Simulation summary

diamond-cubic germanium (space group Fd-3m, no. 227), vacancy–C defect pair (V(Ge)–C(Ge)), at the measured lattice, charge -3, spin 1/2, about Cs symmetry, nucleus: C with 3 Ge at 1.99 to 2.00 Å, part of the defect and with the most spin by r2SCAN on HSE06 geometries (remark: in a test radical the isotropic part was over 25% off the all-electron value) => isotropic ¹³C hyperfine coupling constant 137 MHz, anisotropic ¹³C HFC A_aniso (A∥ = A_iso + 2A_aniso) 50.8 MHz
4H-silicon carbide, O–C defect pair (O(C)–C(Si)), 4H polytype, charge +1, spin 1/2, on the hexagonal site of C and the quasi-cubic site of Si, about Cs symmetry, nucleus: C with 4 Si at 1.88 to 1.90 Å, 4.42 Å from the atom with the most spin by PBEsol on HSE06 geometries => isotropic ¹³C hyperfine coupling constant 19.1 MHz, anisotropic ¹³C HFC A_aniso (A∥ = A_iso + 2A_aniso) 1.76 MHz, spin density integrated over the atom's Voronoi cell 0.018 electrons
cubic carbon (space group Fd-3m, no. 227), substitutional Be, charge -1, spin 1/2, about C3v symmetry, nucleus: C with 4 C at 1.53 to 1.55 Å, 2.41 Å from the atom with the most spin, mean of 3 alike by HSE06 => isotropic ¹³C hyperfine coupling constant 24.2 MHz, anisotropic ¹³C HFC A_aniso (A∥ = A_iso + 2A_aniso) 5.24 MHz, spin density integrated over the atom's Voronoi cell 0.038 electrons, s contribution to the site's PAW-sphere spin magnetisation 0.004 electrons, spin-up minus spin-down p occupation in the atom's PAW sphere 0.026 electrons
wurtzite aluminum nitride (space group P63mc, no. 186), C–C defect pair (C(N)–C(N)), charge +1, spin 1/2, about Cs symmetry, nucleus: C with 1 C at 1.61 Å and 4 Al at 1.87 to 2.30 Å, part of the defect and with the most spin, mean of 2 alike by HSE06 (remark: this charge is never the stable one) => isotropic ¹³C hyperfine coupling constant 15.6 MHz, anisotropic ¹³C HFC A_aniso (A∥ = A_iso + 2A_aniso) 30.9 MHz, spin density integrated over the atom's Voronoi cell 0.319 electrons, s contribution to the site's PAW-sphere spin magnetisation 0.007 electrons, spin-up minus spin-down p occupation in the atom's PAW sphere 0.165 electrons
monoclinic ZrO2 (space group P21/c), C on O's site next to Ti on Zr's site, charge -1, spin 1/2, on the O site with 4 Zr at a mean 2.21 Å, about C1 symmetry, nucleus: C with 1 Ti at 1.99 Å and 3 Zr at 2.26 to 2.35 Å, part of the defect and with the most spin by PBEsol on HSE06 geometries (remark: this charge is never the stable one) => isotropic ¹³C hyperfine coupling constant 33.7 MHz, anisotropic ¹³C HFC A_aniso (A∥ = A_iso + 2A_aniso) 51.1 MHz, spin density integrated over the atom's Voronoi cell 0.637 electrons
alpha-quartz silica, Zr–C defect pair (Zr(Si)–C(O)), charge +1, spin 1/2, about C1 symmetry, nucleus: C with 1 O at 1.35 Å, 1 Si at 1.82 Å and 1 Zr at 2.13 Å, part of the defect and with the most spin by r2SCAN on HSE06 geometries (remark: a lower, rearranged state exists; in a test radical the isotropic part was over 25% off the all-electron value) => isotropic ¹³C hyperfine coupling constant 118 MHz, anisotropic ¹³C HFC A_aniso (A∥ = A_iso + 2A_aniso) 56.6 MHz
monoclinic hafnia, Li–C defect pair (Li(i)–C(O)), charge 0, spin 1/2, on the O site with 4 Hf at a mean 2.20 Å, about C1 symmetry, nucleus: C with 1 Li at 2.09 Å and 4 Hf at 2.17 to 2.31 Å, part of the defect and with the most spin by DD-PBE0 on HSE06 geometries => isotropic ¹³C hyperfine coupling constant 29.3 MHz, anisotropic ¹³C HFC A_aniso (A∥ = A_iso + 2A_aniso) 58.3 MHz, spin density integrated over the atom's Voronoi cell 0.692 electrons
h-BN (space group P63/mmc), C on B's site next to C on N's site, at the measured lattice, charge -1, spin 1/2, about C2v symmetry, nucleus: C with 1 C at 1.40 Å and 2 N at 1.41 to 1.42 Å, part of the defect and with the most spin by HSE06 => isotropic ¹³C hyperfine coupling constant 63.7 MHz, anisotropic ¹³C HFC A_aniso (A∥ = A_iso + 2A_aniso) 52.0 MHz, spin density integrated over the atom's Voronoi cell 0.429 electrons, s contribution to the site's PAW-sphere spin magnetisation 0.018 electrons, spin-up minus spin-down p occupation in the atom's PAW sphere 0.272 electrons